First-principles data

We ran ωB97M-V/SMD//B3LYP-D4 with 12 explicit outer waters on the aqueous half-reaction [CrO2F2(OH)]⁻ + H2O + 3 H⁺ + 3 e⁻ ⇌ [CrF2(OH)2(H2O)2]⁻ (remark: the method's mean absolute error on like measurements is 0.19 V) and found that its E°_red (vs. SHE) is 1.88 V. We ran r²SCAN-D4/SMD//B3LYP-D4 with 12 explicit outer waters on the aqueous half-reaction [Cu(C2H3O2)2(H2O)3] + e⁻ ⇌ [Cu(C2H3O2)2]⁻ + 3 H2O (ligand, in any protonation state: acetate) (remark: the method's mean absolute error on like measurements is 0.30 V) and found that its E°_red (vs. SHE) is -0.11 V.